Task: estimate the r2SCAN+rVV10 result for dichlorobis(cyclopentadienyl)hafnium adsorbed on bare Cu(111) (0.88 nm² cell).
Answer: non-dissociative adsorption energy (negative if bound) -1.00 eV

Q: What does PBEsol on HSE06 geometries give for the $\mathrm{O_{i}}$–$\mathrm{C_{Al}}$ complex in alpha-aluminum oxide (charge 0, spin 1/2, about C1 symmetry, nucleus: O with 3 Al at 1.82 to 1.88 Å and 1 O at 1.84 Å, with the most spin) (remark: this charge is never the stable one)?
A: The ¹⁷O Fermi contact term is -68.0 MHz, the anisotropic part b of the ¹⁷O hyperfine interaction (A∥ = a$_{iso}$ + 2b) is -84.8 MHz, the ¹⁷O NQCC is -5.99 MHz and the N↑ − N↓ in the atom's Voronoi cell is 0.497 electrons.

Q: What does HISS give for a $\mathrm{Mn_{Ga}}$ center in monoclinic gallium(III) oxide (gallium site having 6 oxygen neighbours, mean distance 2.00 Å, excess of spin-up over spin-down worth 4 μB at charge 0 and 5 μB at charge -1) (remark: such barriers missed their lab check, and real ones can be far lower)?
A: The electron capture barrier E$_b$ (classical, CCD, initial charge state q = 0) is 0.00 eV and the Marcus-theory energy barrier to electron capture, initial charge 0 is 0.00 eV.

Task: estimate the transition-state theory on r2SCAN+rVV10 result for the reaction Si-O + HF → Si-F + H-O of one molecule with one Si-O bond in Si$_4$O$_5$N$_2$ in non-crystalline form (one representative site, d(Si–O) = 1.59 Å, ∠Si–O–Si = 128°, attacked Si bound to 4 O, leaving O to 2 Si) (remark: not checked against measurements; a learned potential made the glass; the attacked bond doesn't fully break; a higher saddle may lie on the way; no tunnelling or back reaction).
Answer: log10 of the pre-exponential factor in s⁻¹ at 900 °C, including the zero-point contribution 12.1

Task: estimate the HSE06-D3(BJ)//r2SCAN+rVV10 result for the reaction C2H5S2* + H* → ethanedithiol at a full inhibitor layer of 1,2-ethanedithiol (bound by ethanedithiol + NH2* → C2H5S2* + NH3; 3.4 per nm²) on amorphous Si$_3$N$_4$ film surface with NH$_2$ and NH site densities of 4.3 and 4.3 nm⁻², respectively (simulation cell cross-section 1.16 nm²) (remark: r2SCAN+rVV10 missed its lab check on layers' densities and losses; its edge-sharing tetrahedra may be unusually reactive; one patch of a glass that a learned potential made; the reference surface relaxed to a lower form; the slab has a lower form).
Answer: energy change of reaction, with the gaseous product released from the surface 3.74 eV

Task: estimate the transition-state theory on rev-vdW-DF2//r2SCAN+rVV10 result for the reaction O-[C3H7Cl2Si]* + Hf(NMe2)4 → O-Hf(NMe2)3* + [C3H7Cl2Si]NMe2* (Hf(NMe2)4 = tetrakis(dimethylamido)hafnium) at a full inhibitor layer of trichloro(propyl)silane (bound by Si(nPr)Cl3 + H* → SiC3H7Cl2* + HCl; 2.5 per nm²), less one molecule per cell, on amorphous HfO$_2$ film surface with an areal OH density of 6.7/nm² (lateral cell area 1.19 nm², under 10 Pa of gas) (remark: not checked against measurements; a by-product's leaving isn't counted; a higher saddle may lie on the way; an unconfirmed saddle; one patch of a glass that a learned potential made; the product can fall back, so it assumes a further step that takes 1 s; with estimated vibrations).
Answer: base-10 logarithm of the per-site net rate in s⁻¹ at 150 °C, assuming no competing reactions -13.9, base-10 logarithm of the per-site net rate in s⁻¹ at 250 °C, assuming no competing reactions -15.2 and base-10 logarithm of the per-site net rate in s⁻¹ at 350 °C, assuming no competing reactions -16.1

Q: What does rev-vdW-DF2 give for CH3CCHC adsorbed on Ru(10-11) (remark: this method missed its lab check)?
A: The formation energy (reference species: CH$_4$(g), H$_2$(g)) is 2.57 eV.

Q: What does r2SCAN+rVV10 + harmonic transition-state theory on rescaled r2SCAN geometries and vibrations give for O migration by the interstitial mechanism in TiAl in P4/mmm (in the fastest direction, nearly isotropic) (remark: not checked against measurements; run without spin, though r2SCAN would give the crystal moments; a lower path may have been missed; reaching this path from the most stable site may cost more)?
A: The log₁₀ D (D in m²/s) at 100 °C is -23.9, the log₁₀ D (D in m²/s) at 400 °C is -15.9, the log₁₀ D (D in m²/s) at 800 °C is -12.2, the activation energy for diffusion from the Arrhenius slope at 400 °C is 1.33 eV and the log10 of the diffusion pre-exponential factor D$_0$ (m²/s) at 400 °C is -6.0.